monoclinic Tl$_6$BiSbO$_6$ in Cm by DFT-PBE => density 7.839 g/cm³, mean distance to the nearest neighbour 2.278 Å, lattice constant a 7.987 Å, lattice constant b 9.991 Å, lattice constant c 9.013 Å, β of the conventional cell 103.2 °
tetragonal Cs$_3$TaNb$_2$O$_9$ in P4mm by DFT-PBEsol => density 5.694 g/cm³, mean distance to the nearest neighbour 2.107 Å, lattice constant a 3.821 Å, lattice constant c 18.17 Å, mean distance from the Cs site to its 12 nearest neighbours 3.309 Å
vacancy-ordered double perovskite Cs$_2$SnCl$_6$ in Fm$\bar{3}$m, +1.2% (001) biaxial strain by DFT (r2SCAN) => density 3.401 g/cm³, mean distance to the nearest neighbour 2.734 Å, shortest distance from Cs to its first shell of neighbours 3.713 Å, longest distance from Cs to its first shell of neighbours 3.753 Å, strain normal to the (001) plane -1.111 %
rhombohedral ZnGa$_2$S$_4$ in R3m by r2SCAN+D3(BJ) => density 4.001 g/cm³, mean distance to the nearest neighbour 2.298 Å, lattice constant a 3.668 Å, lattice constant c 35.59 Å, shortest distance from Ga to another atom 2.247 Å; vs experimental value: ZnGa2S4 (defect chalcopyrite, I-4): density = 3.8 g/cm³ (structure uncertain)
tetragonal LiBe$_2$SnGe in P4/nmm by DFT-PBE => density 4.366 g/cm³, mean distance to the nearest neighbour 2.539 Å, lattice constant a 3.882 Å, lattice constant c 10.92 Å, mean distance from the Sn site to its 5 nearest neighbours 2.507 Å
monoclinic ZrPtSe$_4$ in P2/m by r2SCAN+D3(BJ) => density 7.128 g/cm³, mean distance to the nearest neighbour 2.574 Å, lattice constant a 6.062 Å, lattice constant b 3.758 Å, lattice constant c 6.161 Å, β of the conventional cell 92.17 °
Ta4Ti2C3N3 in P-62m by DFT-PBEsol => density 11.64 g/cm³, mean distance to the nearest neighbour 2.199 Å, lattice constant a 5.129 Å, lattice constant c 5.620 Å, mean distance from the Ti site to its 6 nearest neighbours 2.218 Å
tetragonal Co$_2$Pd in I4/mmm by DFT-PBE => density 9.953 g/cm³, mean distance to the nearest neighbour 2.494 Å, lattice constant a 2.644 Å, lattice constant c 10.70 Å, mean distance from the Co site to its 14 nearest neighbours 2.723 Å
TaNbN2 in Cm by DFT-PBE => density 11.46 g/cm³, mean distance to the nearest neighbour 2.231 Å, lattice constant a 10.24 Å, lattice constant b 5.912 Å, lattice constant c 7.723 Å, β of the conventional cell 131.5 °
PbSrTi2O6 in Pmm2 by DFT-PBE => density 5.811 g/cm³, mean distance to the nearest neighbour 1.992 Å, lattice constant a 3.813 Å, lattice constant b 7.667 Å, lattice constant c 4.757 Å, mean distance from the Pb site to its 12 nearest neighbours 2.948 Å
InGaBi2 in R-3m by DFT (r2SCAN) => density 8.817 g/cm³, mean distance to the nearest neighbour 3.007 Å, lattice constant a 4.276 Å, lattice constant c 21.50 Å, mean distance from the Bi site to its 6 nearest neighbours 3.053 Å
trigonal Y$_2$O$_2$Se in P$\bar{3}$m1 by DFT-PBEsol => density 5.686 g/cm³, mean distance to the nearest neighbour 2.399 Å, lattice constant a 3.798 Å, lattice constant c 6.749 Å, mean distance from the Y site to its 4 nearest neighbours 2.264 Å
rhombohedral In$_2$Bi$_2$Te$_3$ in R$\bar{3}$m by PBE+D3(BJ) => density 7.822 g/cm³, mean distance to the nearest neighbour 3.000 Å, lattice constant a 4.325 Å, lattice constant c 40.51 Å, mean distance from the In site to its 6 nearest neighbours 3.034 Å
tetragonal Hf$_2$NbTiO$_8$ in P$\bar{4}$2m by DFT-PBEsol (remark: doubtful: the cells may be in different spin or electronic states, so their differences needn't come from the stated change) => density 8.281 g/cm³, mean distance to the nearest neighbour 1.959 Å
tetragonal PbSnO$_3$ in P4mm by DFT-PBEsol => density 9.095 g/cm³, mean distance to the nearest neighbour 2.132 Å, lattice constant a 4.069 Å, mean distance from the Sn site to its 5 nearest neighbours 2.040 Å; vs experimental value: PbSnO3 (phase not stated): density = 8.1 g/cm³
rhombohedral ordered SnS$_{0.5}$Te$_{0.5}$ in R$\bar{3}$m by DFT-PBEsol => density 6.077 g/cm³, mean distance to the nearest neighbour 2.954 Å, lattice constant a 4.265 Å, lattice constant c 20.66 Å, mean distance from the Sn site to its 6 nearest neighbours 3.009 Å
hexagonal CdS in P6$_3$/mmc by DFT (r2SCAN) => density 5.806 g/cm³, mean distance to the nearest neighbour 2.744 Å, lattice constant a 3.845 Å, lattice constant c 6.454 Å, shortest distance from Cd to another atom 2.744 Å; vs experimental value: CdS (P63mc): density = 4.84 g/cm³ (300 K)
AgCo3 in Pm-3m by DFT-PBE => density 9.371 g/cm³, mean distance to the nearest neighbour 2.613 Å, lattice constant a 3.695 Å, mean distance from the Ag site to its 12 nearest neighbours 2.613 Å
orthorhombic MnNi$_2$Au in Pmm2 by DFT-PBE => density 11.42 g/cm³, mean distance to the nearest neighbour 2.519 Å, lattice constant a 2.783 Å, lattice constant b 3.542 Å, lattice constant c 5.444 Å, mean distance from the Ni site to its first shell of neighbours 2.693 Å
PbGe in F-43m by DFT-PBE => density 6.929 g/cm³, mean distance to the nearest neighbour 2.793 Å, lattice constant a 6.449 Å, mean distance from the Pb site to its 4 nearest neighbours 2.793 Å
tetragonal WSi$_2$ in I4/mmm by DFT-PBEsol => density 9.944 g/cm³, mean distance to the nearest neighbour 2.594 Å, lattice constant a 3.202 Å, lattice constant c 7.816 Å, mean distance from the W site to its 12 nearest neighbours 2.708 Å; vs experimental value: density = 9.87 g/cm³ (C11b), a = 3.212, c = 7.835 Å (MoSi2 type)
rhombohedral Ti$_2$Si$_3$C$_3$Sn$_2$ in R3m by DFT (LDA) => density 5.039 g/cm³, mean distance to the nearest neighbour 2.121 Å, lattice constant a 3.129 Å, lattice constant c 52.86 Å, mean distance from the Ti site to its first shell of neighbours 2.902 Å
orthorhombic ordered Ge$_{0.5}$Sn$_{0.5}$S$_{0.5}$Se$_{0.5}$ in Pmm2 by DFT-PBE => density 4.989 g/cm³, mean distance to the nearest neighbour 2.722 Å, lattice constant a 3.988 Å, lattice constant b 5.768 Å, lattice constant c 4.375 Å, mean distance from the Ge site to its 6 nearest neighbours 2.961 Å
tetragonal ordered Hf$_{0.75}$Zr$_{0.25}$Se$_2$ in P$\bar{4}$m2 by DFT-PBE => density 7.261 g/cm³, mean distance to the nearest neighbour 2.678 Å, lattice constant a 4.618 Å, lattice constant c 13.49 Å, mean distance from the Se site to its 2 nearest neighbours 2.678 Å